Relaxed structures from a DFT study of Sc on Hf's site next to Si on Hf's site in HfO2 (P21/c)

They can include metastable forms and reference structures, such as a clean host or a free molecule. Learned potentials proposed many of the starting structures, and made any amorphous part.

A periodic cell (Hf46O96ScSi, charge -1), relaxed in HSE06:
144
Lattice="-4.2463 10.3485 -5.2284 4.2463 10.3485 5.2284 11.134 -5.1742 -5.2284" pbc="T T T"
Hf 7.729 7.538 -8.967
O 6.044 6.678 -8.159
O 6.699 9.128 -7.732
O 6.852 4.377 -7.349
O 8.558 1.719 -7.051
O 8.472 6.666 -7.116
O 3.363 6.899 -7.055
Hf 5.124 7.946 -6.751
Hf -0.019 7.976 -6.767
Hf 5.165 2.886 -6.661
Si 7.883 5.306 -6.361
Hf 7.337 0.234 -6.318
Hf 2.202 5.41 -6.314
Hf 2.23 10.555 -6.313
Hf 7.329 10.572 -6.322
O 9.137 4.305 -6.084
O 9.042 -0.885 -6.025
O 3.881 4.305 -6.006
O -1.211 9.447 -6.013
O 9.039 9.44 -6.014
O 3.935 9.474 -6.005
O 10.919 -3.847 -5.406
O 5.763 1.277 -5.364
O 0.61 6.509 -5.352
O 10.897 6.519 -5.357
O 10.907 1.316 -5.345
O 0.656 11.673 -5.341
O 5.798 11.699 -5.335
O 10.911 11.674 -5.348
O 5.518 6.627 -5.236
O 1.12 9.017 -5.12
O 6.286 9.053 -5.124
O 6.093 3.727 -4.971
O 7.899 5.923 -4.782
O 8.098 0.912 -4.459
O -2.152 11.252 -4.47
O 2.886 6.023 -4.409
O 2.973 11.231 -4.421
O 8.121 11.261 -4.421
Hf -0.451 10.14 -4.152
Hf 4.695 10.133 -4.15
Hf 9.783 -0.215 -4.131
Sc 9.797 4.942 -4.13
Hf 4.677 4.986 -4.144
Hf 9.796 10.138 -4.141
Hf 9.8 15.423 -4.107
Hf 6.852 7.485 -3.796
Hf 6.91 2.375 -3.671
Hf 12.017 2.394 -3.696
Hf 12.007 7.529 -3.716
Hf 1.783 7.552 -3.705
Hf 1.78 12.708 -3.694
Hf 12.099 12.696 -3.715
Hf 6.968 12.755 -3.673
O 8.618 8.58 -3.486
O 8.535 -1.618 -3.392
O 3.461 3.487 -3.371
O 8.602 3.483 -3.388
O -1.606 8.638 -3.412
O 3.49 8.645 -3.402
O -1.681 13.796 -3.352
O 3.475 13.835 -3.392
O 8.752 13.867 -3.337
O 5.327 1.249 -2.728
O 10.454 1.268 -2.732
O 0.206 6.43 -2.731
O 5.326 6.425 -2.683
O 10.467 6.438 -2.74
O 0.196 11.6 -2.729
O 5.383 11.622 -2.743
O 10.501 11.709 -2.727
O 5.308 16.79 -2.742
O 5.786 -1.251 -2.506
O 0.674 3.92 -2.507
O 10.962 3.898 -2.472
O 0.698 9.093 -2.505
O 5.812 9.081 -2.518
O 10.896 9.133 -2.515
O 0.646 14.237 -2.471
O 5.813 14.276 -2.498
O 5.792 3.914 -2.429
O 7.693 6.769 -1.964
O 2.532 1.677 -1.843
O 7.66 1.694 -1.794
O 12.785 1.709 -1.807
O 2.518 6.88 -1.807
O 12.776 6.882 -1.837
O 2.526 12.043 -1.819
O 7.693 12.093 -1.794
O 2.517 17.213 -1.83
Hf -0.906 2.814 -1.552
Hf 9.342 7.944 -1.581
Hf 4.234 2.801 -1.522
Hf 9.367 2.819 -1.536
Hf -0.83 7.946 -1.529
Hf 4.24 7.977 -1.526
Hf -0.907 13.131 -1.514
Hf 4.235 13.148 -1.532
Hf 1.344 0.217 -1.097
Hf 1.342 5.383 -1.079
Hf 6.458 5.385 -1.08
Hf 11.576 5.392 -1.108
Hf 1.317 10.554 -1.073
Hf 6.482 10.575 -1.11
Hf 1.323 15.726 -1.1
O 3.022 4.259 -0.753
O 8.169 4.273 -0.761
O 13.314 4.323 -0.773
O 8.152 9.425 -0.821
O 3.045 9.465 -0.788
O 3.038 14.631 -0.792
O 4.879 6.499 -0.098
O 9.994 6.5 -0.139
O 4.899 11.669 -0.139
O 0.217 3.839 0.102
O 10.521 3.861 0.14
O 0.257 8.999 0.106
O 5.367 9.018 0.117
O 10.482 9.01 0.094
O 0.228 14.196 0.111
O 5.347 14.18 0.109
O 5.348 3.843 0.156
O 0.225 19.382 0.228
O 2.072 6.049 0.808
O 7.226 6.092 0.766
O 12.307 6.078 0.773
O 2.084 11.235 0.791
O 7.221 11.232 0.769
O 2.09 16.408 0.78
Hf 3.766 4.939 1.114
Hf 8.929 4.962 1.084
Hf 3.793 10.131 1.083
Hf 8.928 10.128 1.069
Hf 3.81 15.295 1.08
Hf 6.009 7.54 1.529
Hf 11.136 7.57 1.52
Hf 6.038 12.716 1.516
O 2.613 8.645 1.836
O 7.711 8.657 1.821
O 2.589 13.833 1.812
O 4.447 6.41 2.505
O 4.458 11.606 2.468
O 4.915 9.078 2.763
Hf 3.333 7.994 3.739

A periodic cell (Hf46O96ScSi, charge -2, net moment 1 μB), relaxed in HSE06:
144
Lattice="-4.2463 10.3485 -5.2284 4.2463 10.3485 5.2284 11.134 -5.1742 -5.2284" pbc="T T T"
Hf 7.787 7.532 -8.911
O 6.17 6.461 -7.989
O 6.657 3.918 -7.756
O 6.685 9.097 -7.724
O 8.536 1.705 -7.045
O 3.39 6.883 -7.039
O 8.522 6.879 -7.045
Hf 5.121 2.817 -6.761
Hf -0.01 7.975 -6.757
Hf 5.126 7.963 -6.756
Sc 7.275 5.406 -6.379
Hf 7.348 0.218 -6.327
Hf 2.204 5.388 -6.303
Hf 2.234 10.576 -6.334
Hf 7.355 10.574 -6.327
O 9.039 -0.904 -6.016
O 3.913 4.3 -6.029
O -1.202 9.456 -6.022
O 3.936 9.474 -6.032
O 9.052 9.469 -6.013
O 9.018 4.238 -5.907
O 5.764 1.308 -5.352
O 0.656 11.681 -5.364
O 5.776 11.691 -5.351
O 10.911 -3.85 -5.35
O 10.851 1.289 -5.342
O 0.637 6.512 -5.331
O 5.746 6.521 -5.333
O 10.895 11.697 -5.333
O 6.203 3.804 -5.113
O 1.13 9.019 -5.138
O 6.249 9.022 -5.111
O 2.971 11.239 -4.456
O 8.081 0.886 -4.436
O 8.012 5.94 -4.391
O 2.955 6.048 -4.429
O -2.152 11.24 -4.449
O 8.079 11.231 -4.425
Si 9.196 4.789 -4.337
Hf 4.691 4.966 -4.158
Hf -0.444 10.135 -4.151
Hf 4.678 10.133 -4.151
Hf 9.803 -0.221 -4.137
Hf 9.804 10.133 -4.132
Hf 9.797 15.313 -4.149
Hf 6.861 2.348 -3.72
Hf 11.985 2.44 -3.711
Hf 6.896 7.54 -3.703
Hf 11.984 7.488 -3.705
Hf 1.775 7.552 -3.706
Hf 1.768 12.714 -3.693
Hf 6.896 12.723 -3.693
Hf 12.026 12.746 -3.684
O 8.6 -1.702 -3.403
O 3.493 3.471 -3.412
O 8.592 3.522 -3.433
O 3.497 8.638 -3.424
O 8.624 8.604 -3.435
O -1.659 8.693 -3.357
O -1.644 13.824 -3.421
O 3.475 13.817 -3.401
O 8.587 13.834 -3.403
O 0.197 11.602 -2.76
O 5.325 1.255 -2.745
O 10.44 1.251 -2.735
O 0.201 6.439 -2.719
O 5.327 6.424 -2.725
O 5.329 11.596 -2.734
O 10.452 11.627 -2.729
O 5.322 16.776 -2.707
O 10.526 6.526 -2.59
O 0.685 9.102 -2.562
O 5.802 -1.251 -2.509
O 0.68 3.922 -2.495
O 5.807 3.915 -2.496
O 5.815 9.081 -2.51
O 10.924 9.133 -2.503
O 0.677 14.264 -2.492
O 5.787 14.262 -2.476
O 11.036 3.788 -2.352
O 7.66 1.717 -1.856
O 2.533 1.707 -1.822
O 12.811 1.667 -1.829
O 12.859 6.809 -1.845
O 2.52 6.886 -1.825
O 7.631 6.891 -1.81
O 2.53 12.036 -1.84
O 7.643 12.063 -1.812
O 2.524 17.224 -1.818
Hf -0.9 2.794 -1.536
Hf 4.232 2.814 -1.526
Hf 9.403 2.828 -1.522
Hf 9.392 7.932 -1.539
Hf -0.847 7.978 -1.513
Hf 4.231 7.982 -1.527
Hf -0.902 13.139 -1.517
Hf 4.213 13.14 -1.523
Hf 1.333 0.216 -1.089
Hf 1.325 5.398 -1.069
Hf 6.462 5.389 -1.083
Hf 11.566 5.384 -1.118
Hf 1.295 10.548 -1.051
Hf 6.472 10.557 -1.089
Hf 1.318 15.736 -1.071
O 3.043 4.301 -0.799
O 8.169 4.292 -0.791
O 13.314 4.284 -0.783
O 3.094 9.493 -0.813
O 8.182 9.479 -0.809
O 3.038 14.64 -0.783
O -0.126 11.782 -0.178
O 4.882 6.51 -0.114
O 9.985 6.49 -0.066
O 4.907 11.685 -0.118
O 0.399 8.896 -0.034
O 0.236 3.836 0.123
O 5.352 3.848 0.119
O 5.388 9.013 0.114
O 10.497 8.998 0.109
O 0.238 14.245 0.14
O 5.353 14.197 0.129
O 0.257 19.377 0.112
O 10.463 3.85 0.162
O 7.192 6.047 0.801
O 2.066 6.069 0.791
O 12.329 6.064 0.781
O 2.112 11.222 0.793
O 7.211 11.225 0.797
O 2.092 16.435 0.796
Hf 3.772 4.968 1.094
Hf 8.914 4.961 1.103
Hf 3.799 10.131 1.079
Hf 8.919 10.114 1.065
Hf 3.773 15.298 1.101
Hf 6.015 7.541 1.532
Hf 11.149 7.536 1.529
Hf 6.028 12.724 1.526
O 2.624 8.638 1.814
O 7.736 8.631 1.814
O 2.591 13.82 1.825
O 4.455 6.424 2.503
O 4.477 11.603 2.491
O 4.935 9.088 2.728
Hf 3.342 7.979 3.7

A periodic cell (Hf46O96ScSi, charge -1), relaxed in DD-r2SCAN (22% exact exchange):
144
Lattice="-4.2408 10.328 -5.2028 4.2408 10.328 5.2028 11.0645 -5.164 -5.2028" pbc="T T T"
Hf 7.666 7.524 -8.922
O 5.989 6.658 -8.11
O 6.651 9.109 -7.7
O 6.81 4.365 -7.33
O 8.4 6.664 -7.068
O 8.481 1.738 -6.997
O 3.313 6.904 -7.003
Hf 5.08 7.93 -6.717
Hf -0.036 7.957 -6.732
Hf 5.123 2.872 -6.631
Hf 7.283 0.228 -6.286
Si 7.826 5.295 -6.332
Hf 2.174 5.395 -6.282
Hf 2.2 10.531 -6.283
Hf 7.275 10.547 -6.292
O 9.089 4.314 -6.073
O 8.997 -0.863 -6.014
O 3.86 4.312 -5.994
O -1.206 9.446 -6
O 8.989 9.435 -5.999
O 3.913 9.474 -5.991
O 10.846 -3.839 -5.374
O 5.715 1.275 -5.332
O 10.833 1.314 -5.314
O 0.589 6.497 -5.319
O 10.823 6.506 -5.325
O 0.632 11.652 -5.31
O 5.75 11.676 -5.304
O 10.835 11.651 -5.315
O 5.478 6.612 -5.213
O 1.108 8.996 -5.099
O 6.246 9.03 -5.102
O 6.063 3.72 -4.959
O 7.841 5.897 -4.752
O 8.035 0.892 -4.421
O 2.853 5.993 -4.372
O -2.164 11.212 -4.433
O 2.933 11.19 -4.382
O 8.056 11.218 -4.383
Hf 9.728 -0.211 -4.112
Sc 9.74 4.938 -4.112
Hf 4.649 4.977 -4.127
Hf -0.457 10.121 -4.131
Hf 4.663 10.116 -4.128
Hf 9.74 10.119 -4.118
Hf 9.746 15.391 -4.083
Hf 6.812 7.472 -3.779
Hf 6.865 2.373 -3.655
Hf 11.948 2.391 -3.678
Hf 1.765 7.538 -3.687
Hf 11.938 7.517 -3.697
Hf 1.76 12.686 -3.676
Hf 6.923 12.732 -3.655
Hf 12.025 12.677 -3.692
O 8.581 8.545 -3.484
O 8.496 -1.632 -3.393
O 3.45 3.461 -3.373
O 8.563 3.46 -3.386
O -1.593 8.601 -3.411
O 3.477 8.609 -3.401
O -1.67 13.754 -3.35
O 3.461 13.79 -3.389
O 8.713 13.819 -3.337
O 5.288 1.244 -2.71
O 10.391 1.263 -2.713
O 0.193 6.413 -2.712
O 5.289 6.409 -2.669
O 10.406 6.422 -2.72
O 0.182 11.574 -2.711
O 5.343 11.596 -2.723
O 10.436 11.678 -2.708
O 5.27 16.753 -2.723
O 5.757 -1.248 -2.498
O 0.672 3.912 -2.499
O 10.908 3.89 -2.464
O 0.695 9.076 -2.497
O 5.786 9.062 -2.51
O 10.845 9.112 -2.506
O 0.643 14.209 -2.463
O 5.786 14.247 -2.49
O 5.765 3.907 -2.426
O 7.643 6.767 -1.942
O 2.502 1.692 -1.818
O 7.605 1.709 -1.77
O 12.707 1.721 -1.782
O 2.49 6.883 -1.783
O 12.698 6.886 -1.81
O 2.497 12.036 -1.793
O 7.639 12.082 -1.769
O 2.488 17.197 -1.802
Hf 9.297 7.924 -1.571
Hf -0.901 2.803 -1.544
Hf 4.212 2.791 -1.516
Hf 9.32 2.81 -1.527
Hf -0.829 7.927 -1.52
Hf 4.218 7.957 -1.518
Hf -0.907 13.101 -1.507
Hf 4.213 13.118 -1.523
Hf 1.333 0.212 -1.091
Hf 1.332 5.368 -1.074
Hf 6.422 5.369 -1.075
Hf 11.518 5.376 -1.102
Hf 1.307 10.529 -1.068
Hf 6.446 10.548 -1.104
Hf 1.313 15.692 -1.092
O 3.02 4.267 -0.766
O 8.139 4.279 -0.77
O 13.262 4.329 -0.783
O 8.123 9.42 -0.832
O 3.043 9.463 -0.8
O 3.034 14.621 -0.803
O 4.85 6.487 -0.093
O 9.942 6.487 -0.132
O 4.869 11.646 -0.132
O 0.224 3.828 0.097
O 5.33 3.833 0.15
O 10.476 3.849 0.135
O 0.263 8.979 0.101
O 5.349 8.997 0.111
O 10.439 8.989 0.088
O 0.234 14.165 0.107
O 5.328 14.15 0.104
O 0.235 19.341 0.219
O 2.053 6.019 0.82
O 12.24 6.044 0.789
O 7.181 6.062 0.779
O 2.065 11.193 0.805
O 7.176 11.19 0.782
O 2.068 16.359 0.796
Hf 3.754 4.932 1.109
Hf 8.891 4.954 1.08
Hf 3.781 10.113 1.078
Hf 8.89 10.109 1.065
Hf 3.796 15.268 1.076
Hf 5.983 7.528 1.523
Hf 11.086 7.556 1.512
Hf 6.013 12.694 1.508
O 2.621 8.609 1.811
O 7.692 8.621 1.798
O 2.596 13.786 1.787
O 4.427 6.396 2.499
O 4.438 11.58 2.462
O 4.907 9.062 2.744
Hf 3.332 7.974 3.721

A periodic cell (Hf46O96ScSi, charge -2, net moment 1 μB), relaxed in DD-r2SCAN (22% exact exchange):
144
Lattice="-4.2408 10.328 -5.2028 4.2408 10.328 5.2028 11.0645 -5.164 -5.2028" pbc="T T T"
Hf 7.72 7.52 -8.868
O 6.109 6.446 -7.945
O 6.606 3.912 -7.722
O 6.635 9.081 -7.69
O 8.46 1.719 -6.993
O 3.338 6.89 -6.987
O 8.447 6.882 -6.994
Hf 5.076 2.809 -6.726
Hf 5.08 7.946 -6.722
Hf -0.029 7.956 -6.723
Hf 7.29 0.214 -6.295
Hf 2.172 5.375 -6.272
Sc 7.216 5.391 -6.345
Hf 7.297 10.55 -6.294
Hf 2.202 10.553 -6.302
O 8.99 -0.882 -6.001
O 3.891 4.312 -6.016
O -1.201 9.457 -6.009
O 3.911 9.475 -6.018
O 9.002 9.468 -5.999
O 8.966 4.247 -5.886
O 10.835 -3.84 -5.318
O 5.713 1.31 -5.32
O 10.777 1.289 -5.312
O 0.611 6.502 -5.3
O 5.695 6.512 -5.301
O 0.63 11.66 -5.332
O 5.724 11.671 -5.318
O 10.819 11.676 -5.3
O 6.165 3.798 -5.093
O 1.115 9 -5.116
O 6.208 9.003 -5.09
O 8.016 0.869 -4.398
O 2.914 6.018 -4.389
O -2.168 11.201 -4.412
O 2.93 11.199 -4.417
O 8.011 11.189 -4.384
Si 9.136 4.78 -4.315
O 7.945 5.912 -4.35
Hf 9.743 -0.217 -4.115
Hf 4.656 4.96 -4.136
Hf -0.453 10.12 -4.129
Hf 4.644 10.117 -4.13
Hf 9.744 10.117 -4.11
Hf 9.737 15.286 -4.128
Hf 6.815 2.347 -3.701
Hf 11.916 2.436 -3.692
Hf 1.753 7.54 -3.688
Hf 6.85 7.529 -3.686
Hf 11.91 7.477 -3.686
Hf 1.745 12.693 -3.674
Hf 6.848 12.702 -3.674
Hf 11.953 12.723 -3.666
O 8.559 -1.715 -3.402
O 3.479 3.445 -3.412
O 8.552 3.499 -3.431
O 3.481 8.604 -3.423
O 8.583 8.569 -3.434
O -1.651 8.66 -3.355
O -1.634 13.778 -3.42
O 3.461 13.771 -3.4
O 8.548 13.786 -3.404
O 10.375 1.247 -2.715
O 5.283 1.252 -2.726
O 0.185 6.425 -2.701
O 5.286 6.411 -2.706
O 0.18 11.578 -2.74
O 5.287 11.572 -2.714
O 10.386 11.601 -2.71
O 5.281 16.741 -2.688
O 10.46 6.51 -2.576
O 0.678 9.087 -2.55
O 5.771 -1.246 -2.501
O 0.676 3.917 -2.488
O 5.777 3.911 -2.489
O 5.784 9.066 -2.502
O 10.869 9.114 -2.494
O 0.671 14.238 -2.483
O 5.757 14.237 -2.469
O 10.979 3.783 -2.346
O 2.501 1.723 -1.796
O 7.604 1.731 -1.831
O 12.731 1.68 -1.802
O 12.775 6.817 -1.816
O 2.489 6.891 -1.8
O 7.573 6.897 -1.783
O 2.498 12.03 -1.814
O 7.584 12.06 -1.784
O 2.492 17.21 -1.792
Hf -0.899 2.786 -1.527
Hf 4.207 2.806 -1.518
Hf 9.352 2.821 -1.514
Hf 9.34 7.915 -1.53
Hf -0.849 7.96 -1.504
Hf 4.205 7.964 -1.519
Hf -0.902 13.11 -1.508
Hf 4.188 13.111 -1.514
Hf 1.321 0.214 -1.084
Hf 1.313 5.384 -1.065
Hf 6.423 5.376 -1.078
Hf 11.503 5.371 -1.113
Hf 6.434 10.534 -1.084
Hf 1.306 15.702 -1.066
Hf 1.281 10.526 -1.044
O 3.038 4.312 -0.811
O 8.137 4.302 -0.802
O 13.257 4.294 -0.796
O 3.086 9.492 -0.825
O 8.152 9.481 -0.822
O 3.033 14.63 -0.796
O -0.135 11.76 -0.171
O 4.85 6.5 -0.107
O 9.928 6.481 -0.061
O 4.875 11.664 -0.111
O 0.402 8.875 -0.034
O 0.241 3.827 0.118
O 5.332 3.838 0.115
O 5.367 8.994 0.108
O 10.452 8.98 0.105
O 0.242 14.215 0.136
O 5.333 14.167 0.123
O 0.261 19.337 0.107
O 10.417 3.843 0.157
O 2.046 6.038 0.804
O 7.144 6.016 0.814
O 12.256 6.033 0.796
O 2.09 11.183 0.807
O 7.163 11.183 0.812
O 2.071 16.386 0.808
Hf 3.758 4.961 1.09
Hf 8.873 4.954 1.099
Hf 3.784 10.115 1.075
Hf 8.879 10.099 1.062
Hf 3.759 15.272 1.097
Hf 5.987 7.53 1.525
Hf 11.095 7.525 1.522
Hf 6 12.703 1.518
O 2.63 8.601 1.79
O 7.716 8.594 1.788
O 2.595 13.776 1.801
O 4.433 6.41 2.497
O 4.454 11.579 2.484
O 4.924 9.073 2.71
Hf 3.338 7.961 3.683

A periodic cell (Hf46O96ScSi, charge -1), relaxed in r2SCAN:
144
Lattice="-4.2421 10.3633 -5.2226 4.2421 10.3633 5.2226 11.0983 -5.1817 -5.2226" pbc="T T T"
Hf 7.696 7.545 -8.958
O 6.012 6.683 -8.142
O 6.682 9.141 -7.727
O 6.829 4.383 -7.36
O 8.431 6.692 -7.093
O 8.513 1.745 -7.022
O 3.334 6.928 -7.028
Hf -0.023 7.988 -6.756
Hf 5.147 2.887 -6.657
Hf 5.106 7.96 -6.741
Si 7.851 5.317 -6.353
Hf 7.308 0.235 -6.312
Hf 2.188 5.418 -6.308
Hf 2.213 10.571 -6.308
Hf 7.3 10.588 -6.317
O 9.118 4.326 -6.095
O 9.025 -0.866 -6.039
O 3.878 4.328 -6.018
O -1.201 9.479 -6.026
O 3.93 9.507 -6.017
O 9.018 9.467 -6.024
O 10.876 -3.852 -5.396
O 5.733 1.281 -5.354
O 10.863 1.319 -5.336
O 0.596 6.52 -5.342
O 10.855 6.53 -5.348
O 0.639 11.692 -5.333
O 5.768 11.717 -5.326
O 10.865 11.691 -5.339
O 5.497 6.632 -5.237
O 1.122 9.026 -5.117
O 6.272 9.06 -5.119
O 6.092 3.735 -4.978
O 7.87 5.919 -4.762
O 8.062 0.894 -4.436
O 2.869 6.014 -4.387
O -2.162 11.248 -4.447
O 2.949 11.227 -4.396
O 8.083 11.256 -4.396
Hf 9.758 -0.218 -4.125
Sc 9.775 4.948 -4.123
Hf 4.669 4.989 -4.14
Hf 4.681 10.145 -4.142
Hf 9.771 10.149 -4.133
Hf -0.45 10.151 -4.145
Hf 9.777 15.44 -4.094
Hf 6.833 7.494 -3.794
Hf 6.886 2.375 -3.67
Hf 11.98 2.394 -3.693
Hf 11.97 7.537 -3.713
Hf 1.773 7.559 -3.703
Hf 1.768 12.724 -3.692
Hf 12.058 12.714 -3.709
Hf 6.942 12.77 -3.671
O 8.605 8.574 -3.499
O 8.519 -1.638 -3.409
O 3.462 3.472 -3.389
O 8.586 3.47 -3.4
O -1.594 8.632 -3.425
O 3.489 8.638 -3.417
O -1.67 13.801 -3.366
O 3.474 13.835 -3.406
O 8.734 13.866 -3.352
O 5.301 1.248 -2.723
O 10.415 1.266 -2.726
O 0.193 6.435 -2.725
O 5.301 6.431 -2.682
O 10.432 6.444 -2.732
O 0.184 11.613 -2.724
O 5.357 11.636 -2.737
O 10.461 11.717 -2.721
O 5.283 16.81 -2.735
O 5.778 -1.251 -2.506
O 0.682 3.927 -2.506
O 10.941 3.904 -2.471
O 0.704 9.108 -2.504
O 5.805 9.094 -2.517
O 10.878 9.145 -2.514
O 0.652 14.258 -2.47
O 5.806 14.297 -2.497
O 5.785 3.923 -2.434
O 7.663 6.794 -1.944
O 2.512 1.698 -1.822
O 7.626 1.716 -1.773
O 12.741 1.727 -1.785
O 2.5 6.907 -1.788
O 12.732 6.91 -1.814
O 2.507 12.077 -1.798
O 7.66 12.125 -1.773
O 2.498 17.257 -1.807
Hf 9.323 7.957 -1.575
Hf -0.9 2.819 -1.548
Hf 4.226 2.806 -1.52
Hf 9.345 2.824 -1.531
Hf -0.825 7.958 -1.524
Hf 4.231 7.99 -1.522
Hf -0.905 13.151 -1.511
Hf 4.227 13.168 -1.527
Hf 1.336 0.217 -1.098
Hf 1.335 5.392 -1.08
Hf 6.437 5.393 -1.08
Hf 11.545 5.4 -1.107
Hf 1.31 10.57 -1.074
Hf 6.461 10.589 -1.11
Hf 1.316 15.75 -1.1
O 3.027 4.283 -0.772
O 8.158 4.296 -0.777
O 13.292 4.344 -0.788
O 3.049 9.496 -0.806
O 8.141 9.453 -0.838
O 3.041 14.671 -0.809
O 4.858 6.51 -0.097
O 9.961 6.511 -0.134
O 4.877 11.687 -0.136
O 0.228 3.841 0.099
O 10.504 3.862 0.137
O 0.268 9.009 0.104
O 5.364 9.028 0.114
O 10.466 9.02 0.091
O 0.238 14.213 0.109
O 5.344 14.198 0.107
O 5.345 3.846 0.152
O 0.237 19.406 0.222
O 2.059 6.04 0.825
O 7.197 6.081 0.786
O 12.268 6.065 0.794
O 2.07 11.231 0.81
O 7.192 11.227 0.787
O 2.074 16.413 0.8
Hf 3.762 4.943 1.115
Hf 8.912 4.966 1.087
Hf 3.789 10.142 1.084
Hf 8.911 10.14 1.071
Hf 3.806 15.314 1.081
Hf 5.993 7.549 1.527
Hf 11.108 7.577 1.516
Hf 6.023 12.732 1.513
O 2.622 8.637 1.817
O 7.706 8.649 1.801
O 2.598 13.832 1.791
O 4.431 6.416 2.505
O 4.441 11.619 2.469
O 4.917 9.092 2.757
Hf 3.335 8.006 3.738

A periodic cell (Hf46O96ScSi, charge -2, net moment 1 μB), relaxed in r2SCAN:
144
Lattice="-4.2421 10.3633 -5.2226 4.2421 10.3633 5.2226 11.0983 -5.1817 -5.2226" pbc="T T T"
Hf 7.75 7.541 -8.904
O 6.132 6.468 -7.977
O 6.637 3.925 -7.75
O 6.666 9.113 -7.717
O 8.492 1.726 -7.017
O 3.359 6.915 -7.011
O 8.479 6.907 -7.019
Hf 5.1 2.823 -6.75
Hf -0.016 7.989 -6.747
Hf 5.105 7.978 -6.746
Sc 7.241 5.416 -6.371
Hf 7.316 0.221 -6.321
Hf 2.186 5.398 -6.298
Hf 2.215 10.594 -6.328
Hf 7.322 10.592 -6.32
O 9.019 -0.884 -6.027
O 3.908 4.328 -6.042
O -1.195 9.491 -6.035
O 3.929 9.507 -6.044
O 9.031 9.501 -6.024
O 8.998 4.264 -5.914
O 10.954 6.614 -5.393
O 0.636 11.701 -5.354
O 10.865 -3.853 -5.34
O 5.731 1.314 -5.343
O 10.807 1.296 -5.333
O 0.617 6.525 -5.322
O 5.712 6.535 -5.323
O 5.743 11.712 -5.34
O 10.849 11.716 -5.323
O 6.19 3.81 -5.11
O 1.129 9.03 -5.133
O 6.234 9.033 -5.108
O 8.043 0.871 -4.412
O 7.974 5.937 -4.366
O 2.929 6.038 -4.404
O -2.165 11.238 -4.425
O 2.945 11.237 -4.431
O 8.038 11.227 -4.398
Si 9.173 4.798 -4.332
Hf 9.775 -0.222 -4.129
Hf 4.676 4.972 -4.15
Hf -0.446 10.149 -4.144
Hf 4.663 10.147 -4.144
Hf 9.774 10.146 -4.124
Hf 9.768 15.333 -4.141
Hf 6.836 2.351 -3.716
Hf 11.946 2.441 -3.708
Hf 11.942 7.498 -3.702
Hf 1.761 7.56 -3.703
Hf 6.87 7.55 -3.701
Hf 1.754 12.731 -3.69
Hf 6.869 12.74 -3.69
Hf 11.985 12.761 -3.682
O 8.583 -1.722 -3.419
O 3.491 3.457 -3.427
O 8.578 3.51 -3.445
O 3.493 8.633 -3.438
O 8.607 8.599 -3.449
O -1.65 8.687 -3.372
O -1.633 13.824 -3.436
O 3.473 13.817 -3.415
O 8.572 13.833 -3.42
O 0.182 11.617 -2.751
O 5.296 1.256 -2.739
O 10.4 1.252 -2.727
O 0.187 6.445 -2.713
O 5.299 6.432 -2.719
O 5.3 11.611 -2.727
O 10.41 11.639 -2.722
O 5.294 16.798 -2.702
O 10.481 6.527 -2.594
O 0.688 9.118 -2.557
O 5.792 -1.249 -2.508
O 0.685 3.931 -2.494
O 5.797 3.925 -2.496
O 5.805 9.097 -2.51
O 10.903 9.145 -2.502
O 0.68 14.287 -2.491
O 5.778 14.286 -2.476
O 11.011 3.8 -2.356
O 2.51 1.73 -1.8
O 7.626 1.737 -1.835
O 12.764 1.688 -1.804
O 12.806 6.842 -1.819
O 2.499 6.915 -1.804
O 7.596 6.92 -1.788
O 2.508 12.073 -1.817
O 7.606 12.102 -1.789
O 2.502 17.269 -1.796
Hf -0.898 2.801 -1.531
Hf 4.221 2.82 -1.522
Hf 9.378 2.836 -1.519
Hf 9.367 7.946 -1.534
Hf -0.847 7.992 -1.508
Hf 4.219 7.996 -1.523
Hf -0.901 13.161 -1.512
Hf 4.202 13.161 -1.518
Hf 1.324 0.219 -1.09
Hf 1.317 5.408 -1.07
Hf 6.439 5.399 -1.083
Hf 11.529 5.393 -1.119
Hf 1.284 10.567 -1.051
Hf 6.449 10.574 -1.09
Hf 1.309 15.761 -1.072
O 3.045 4.327 -0.817
O 8.156 4.317 -0.807
O 13.289 4.311 -0.802
O 3.092 9.525 -0.829
O 8.171 9.513 -0.827
O 3.04 14.68 -0.801
O 4.858 6.523 -0.11
O 9.948 6.503 -0.065
O 4.883 11.704 -0.114
O 0.403 8.91 -0.028
O 0.244 3.84 0.121
O 5.347 3.851 0.118
O 5.382 9.024 0.111
O 10.479 9.009 0.107
O 5.349 14.215 0.126
O 0.245 14.261 0.138
O 0.265 19.402 0.109
O 10.445 3.855 0.159
O 7.161 6.037 0.82
O 2.05 6.059 0.81
O 12.284 6.052 0.801
O 2.093 11.22 0.813
O 7.18 11.221 0.817
O 2.076 16.44 0.814
Hf 3.766 4.974 1.095
Hf 8.894 4.966 1.106
Hf 3.792 10.144 1.081
Hf 8.899 10.128 1.067
Hf 3.767 15.318 1.103
Hf 11.117 7.545 1.526
Hf 5.996 7.551 1.529
Hf 6.009 12.741 1.522
O 2.631 8.63 1.795
O 7.73 8.623 1.792
O 2.597 13.822 1.805
O 4.436 6.431 2.505
O 4.456 11.618 2.491
O 4.935 9.105 2.722
Hf 3.342 7.993 3.699
